DFT results

HSE06 + SOC predicts that Ag3SbO4 (P4122) has a 600 K intrinsic carrier concentration of 3.6e+15 cm^-3 and a 900 K intrinsic carrier concentration of 2e+17 cm^-3. HSE06 + SOC gives InAlSe2 (C2/c, #15) a 300 K intrinsic carrier concentration of 1.4e+14 cm^-3, a 600 K intrinsic carrier concentration of 9.6e+16 cm^-3 and a 900 K intrinsic carrier concentration of 1.1e+18 cm^-3. HSE06 + SOC predicts that SbS (P-3m1) has a 300 K intrinsic carrier concentration of 1.2e+19 cm^-3, a 600 K intrinsic carrier concentration of 3.6e+19 cm^-3 and a 900 K intrinsic carrier concentration of 6.2e+19 cm^-3. HSE06 + SOC gives AgGe2As3 (Cc) a 300 K intrinsic carrier concentration of 1.6e+19 cm^-3, a 600 K intrinsic carrier concentration of 2.9e+19 cm^-3 and a 900 K intrinsic carrier concentration of 5.2e+19 cm^-3. r2SCAN + SOC gives AgNb3O8 (Ibam) a 900 K intrinsic carrier concentration of 6.8e+15 cm^-3. HSE06 + SOC predicts that NaCl-type lanthanum bismuthide has a 300 K intrinsic carrier concentration of 3.6e+20 cm^-3, a 600 K intrinsic carrier concentration of 3.7e+20 cm^-3 and a 900 K intrinsic carrier concentration of 4e+20 cm^-3. r2SCAN + SOC gives BaAu2SnS4 (C222_1, #20) (remark: The undoped crystal's own electrons and holes change the coefficient by 10 μV/K or more up to 10¹⁸ per cm³ at 900 K, and the second set's often at heavier doping and lower temperature too. Those values hang on the gap, and on giving electrons and holes the same relaxation time. r2SCAN usually makes a gap too narrow. HSE06 gives these bands a gap of 1.40 eV) a 600 K intrinsic carrier concentration of 2.9e+15 cm^-3 and a 900 K intrinsic carrier concentration of 1.3e+17 cm^-3. r2SCAN + SOC predicts that Ba2Bi2O7 (Imma, #74) (remark: The undoped crystal's own electrons and holes change the coefficient by 10 μV/K or more up to 10¹⁸ per cm³ at 600 K and up to 10²⁰ at 900 K, and the second set's often at heavier doping and lower temperature too. Those values, of which some even have their sign reversed, hang on the gap, and on giving electrons and holes the same relaxation time. r2SCAN usually makes a gap too narrow. HSE06 gives these bands a gap of 1.47 eV) has a 600 K intrinsic carrier concentration of 2.3e+17 cm^-3 and a 900 K intrinsic carrier concentration of 3.3e+18 cm^-3. HSE06 + SOC predicts that calcium monophosphide (CaP) (P-62m, #189) has a 600 K intrinsic carrier concentration of 4e+15 cm^-3 and a 900 K intrinsic carrier concentration of 2.2e+17 cm^-3. HSE06 + SOC predicts that rhombohedral tungsten disulfide has a 900 K intrinsic carrier concentration of 1.1e+16 cm^-3. r2SCAN + SOC predicts that BaCa2Ti2H14 (I4/mmm, #139) has a 900 K intrinsic carrier concentration of 4.2e+15 cm^-3. HSE06 + SOC predicts that Cd2Si2AsP3 (C2, #5) has a 900 K intrinsic carrier concentration of 3.2e+14 cm^-3. r2SCAN + SOC gives Sb4Se3 (R-3m, #166) (remark: The undoped crystal's own electrons and holes change the coefficient by 10 μV/K or more up to 10¹⁹ per cm³ at 300 K, up to 10²⁰ at 600 K and up to 10²⁰ at 900 K, and the second set's often at heavier doping and lower temperature too. Those values hang on the gap, and on giving electrons and holes the same relaxation time. r2SCAN usually makes a gap too narrow. HSE06 gives these bands a gap of 0.04 eV) a 300 K intrinsic carrier concentration of 3.4e+18 cm^-3, a 600 K intrinsic carrier concentration of 2.1e+19 cm^-3 and a 900 K intrinsic carrier concentration of 5.8e+19 cm^-3. r2SCAN + SOC gives trizinc diantimonide (Zn3Sb2) (C2/m, #12) (remark: The undoped crystal's own electrons and holes change the coefficient by 10 μV/K or more up to 10²⁰ per cm³ at 300 K, up to 10²⁰ at 600 K and up to 10²⁰ at 900 K, and the second set's often at heavier doping and lower temperature too. Those values, of which some even have their sign reversed, hang on the overlap, and on giving electrons and holes the same relaxation time. r2SCAN can close a real gap. HSE06 gives these bands no gap) a 300 K intrinsic carrier concentration of 1.9e+19 cm^-3, a 600 K intrinsic carrier concentration of 3.1e+19 cm^-3 and a 900 K intrinsic carrier concentration of 4.9e+19 cm^-3. r2SCAN + SOC predicts that Ag2Bi2O2SeS (P4mm, #99) (remark: The undoped crystal's own electrons and holes change the coefficient by 10 μV/K or more up to 10¹⁸ per cm³ at 600 K and up to 10¹⁹ at 900 K, and the second set's often at heavier doping and lower temperature too. Those values, of which some even have their sign reversed, hang on the gap, and on giving electrons and holes the same relaxation time. r2SCAN usually makes a gap too narrow. HSE06 gives these bands a gap of 0.92 eV) has a 300 K intrinsic carrier concentration of 2.8e+14 cm^-3, a 600 K intrinsic carrier concentration of 2.2e+17 cm^-3 and a 900 K intrinsic carrier concentration of 3e+18 cm^-3. r2SCAN + SOC predicts that AsTeS2 (P1) (remark: The undoped crystal's own electrons and holes change the coefficient by 10 μV/K or more up to 10¹⁸ per cm³ at 900 K, and the second set's often at heavier doping and lower temperature too. Those values hang on the gap, and on giving electrons and holes the same relaxation time. r2SCAN usually makes a gap too narrow. HSE06 gives these bands a gap of 1.45 eV) has a 600 K intrinsic carrier concentration of 5.4e+15 cm^-3 and a 900 K intrinsic carrier concentration of 3.1e+17 cm^-3. HSE06 + SOC gives BaAlGeF (P4/nmm, #129) a 300 K intrinsic carrier concentration of 9.6e+19 cm^-3, a 600 K intrinsic carrier concentration of 1.6e+20 cm^-3 and a 900 K intrinsic carrier concentration of 2.1e+20 cm^-3. HSE06 + SOC gives cobalt sulfarsenide (CoAsS) (P2_13, #198) a 900 K intrinsic carrier concentration of 9.6e+15 cm^-3. r2SCAN + SOC gives SnSiP3 (Pnma, #62) (remark: The undoped crystal's own electrons and holes change the coefficient by 10 μV/K or more up to 10²¹ per cm³ at 300 K, up to 10²¹ at 600 K and up to 10²¹ at 900 K, and the second set's often at heavier doping and lower temperature too. Those values, of which some even have their sign reversed, hang on the overlap, and on giving electrons and holes the same relaxation time. r2SCAN can close a real gap. HSE06 gives these bands no gap) a 300 K intrinsic carrier concentration of 1.9e+21 cm^-3, a 600 K intrinsic carrier concentration of 1.9e+21 cm^-3 and a 900 K intrinsic carrier concentration of 1.9e+21 cm^-3. r2SCAN + SOC predicts that Bi3AsTe3 (P2_1/m, #11) (remark: The undoped crystal's own electrons and holes change the coefficient by 10 μV/K or more up to 10²⁰ per cm³ at 300 K, up to 10²¹ at 600 K and up to 10²¹ at 900 K, and the second set's often at heavier doping and lower temperature too. Those values, of which some even have their sign reversed, hang on the overlap, and on giving electrons and holes the same relaxation time. r2SCAN can close a real gap. HSE06 gives these bands no gap) has a 300 K intrinsic carrier concentration of 7e+19 cm^-3, a 600 K intrinsic carrier concentration of 1.5e+20 cm^-3 and a 900 K intrinsic carrier concentration of 2.8e+20 cm^-3. r2SCAN + SOC predicts that osmium digermanide (OsGe2) (C2/m, #12) (remark: The undoped crystal's own electrons and holes change the coefficient by 10 μV/K or more up to 10²⁰ per cm³ at 300 K, up to 10²⁰ at 600 K and up to 10²¹ at 900 K, and the second set's often at heavier doping and lower temperature too. Those values hang on the overlap, and on giving electrons and holes the same relaxation time. HSE06 gives these bands a gap of 0.22 eV) has a 300 K intrinsic carrier concentration of 8.4e+19 cm^-3, a 600 K intrinsic carrier concentration of 1.7e+20 cm^-3 and a 900 K intrinsic carrier concentration of 2.9e+20 cm^-3. r2SCAN + SOC gives MgHg3S4 (P-43m, #215) (remark: The undoped crystal's own electrons and holes change the coefficient by 10 μV/K or more up to 10¹⁹ per cm³ at 900 K, and the second set's often at heavier doping and lower temperature too. Those values hang on the gap, and on giving electrons and holes the same relaxation time. r2SCAN usually makes a gap too narrow. HSE06 gives these bands a gap of 1.36 eV) a 600 K intrinsic carrier concentration of 1.6e+16 cm^-3 and a 900 K intrinsic carrier concentration of 3.8e+17 cm^-3. HSE06 + SOC gives GaAl3Sb4 (P-43m) a 600 K intrinsic carrier concentration of 2e+15 cm^-3 and a 900 K intrinsic carrier concentration of 7.6e+16 cm^-3. HSE06 + SOC predicts that Li3RhH4 (Cmcm, #63) has a 600 K intrinsic carrier concentration of 1.2e+16 cm^-3 and a 900 K intrinsic carrier concentration of 5.3e+17 cm^-3.